Simulation summary

Mo2WS5Se in P3m1, #156 was studied in r2SCAN+D3(BJ), where its frequency of the lowest Γ-point optical mode (negative values denote imaginary frequencies) equals 23.23 cm⁻¹.

MgSiO3 in R32, #155 (P = 8 GPa) was studied in GGA-PBEsol, where its frequency of the lowest Γ-point optical mode (negative values denote imaginary frequencies) equals 234.6 cm⁻¹, its lattice thermal conductivity at 300 K, averaged over x, y and z equals 22.78 W/m-K, its phonon thermal conductivity κph in the plane normal to c at 300 K equals 20.43 W/m-K, its lattice thermal conductivity in the c direction at 300 K equals 27.48 W/m-K and its average κL at 300 K (isotopically pure) equals 23.09 W/m-K. As measured, MgSiO3 (enstatite, Pbca) at ambient pressure has a thermal conductivity of 4.34 W/(m K) (293 K) and a thermal conductivity of 4.5 W/(m K) (298 K, average of literature measurements, mostly 20-35 C).

VCuAl2 in P4/mmm was studied in HSE, where its frequency of the lowest Γ-point optical mode (negative values denote imaginary frequencies) equals 185.1 cm⁻¹.

Mo2Ti3 in R-3m, #166 (under biaxial strain of -1% in the (0001) plane) was studied in HISS, where its frequency of the lowest Γ-point optical mode (negative values denote imaginary frequencies) equals 146.8 cm⁻¹.

CuLaTe in P4/nmm, #129 (at the lattice parameters of LaAuTe) was studied in r²SCAN, where its frequency of the lowest Γ-point optical mode (negative values denote imaginary frequencies) equals -62.07 cm⁻¹.

ordered Si0.5Ge0.125Sn0.375 in Amm2, #38 was studied in DFT-LDA, where its frequency of the lowest Γ-point optical mode (negative values denote imaginary frequencies) equals 55.85 cm⁻¹.

Within GGA-PBEsol, InCuNiRh in F-43m, #216 is found to have a frequency of the lowest Γ-point optical mode (negative values denote imaginary frequencies) of 165.2 cm⁻¹.

Within PET-MAD-S 1.6 (machine-learned potential), Ag2CaSnCl6 in R3 is found to have a frequency of the lowest Γ-point optical mode (negative values denote imaginary frequencies) of 38.81 cm⁻¹.

Within GGA-PBEsol, ordered Hf0.5Ti1.5CN in P4/mmm, #123 is found to have a frequency of the lowest Γ-point optical mode (negative values denote imaginary frequencies) of 210.0 cm⁻¹, a basal-plane resistivity due to electron-phonon scattering at 300 K of 21.25 micro-ohm cm, a phonon-limited resistivity along the c axis at 300 K of 17.34 micro-ohm cm, an electron-phonon interaction constant lambda of 0.547 and an electronic mean free path ℓ at 300 K of 5.599 nm.

ZrSSe in P63mc, #186 was studied in rVV10, where its frequency of the lowest Γ-point optical mode (negative values denote imaginary frequencies) equals 20.70 cm⁻¹.

Within r²SCAN, HfSc2O4 in Cmmm, #65 is found to have a frequency of the lowest Γ-point optical mode (negative values denote imaginary frequencies) of 121.1 cm⁻¹.

Within GGA-PBEsol, ordered Mg0.5Zn0.5O in I41/amd, #141 (-2.4% strain applied along the [001] axis) is found to have a frequency of the lowest Γ-point optical mode (negative values denote imaginary frequencies) of 156.4 cm⁻¹, a lattice thermal conductivity at 300 K, averaged over x, y and z of 15.91 W/m-K, a phonon thermal conductivity κph in the plane normal to c at 300 K of 15.70 W/m-K, a lattice thermal conductivity in the c direction at 300 K of 16.32 W/m-K and an average κL at 300 K (isotopically pure) of 16.12 W/m-K.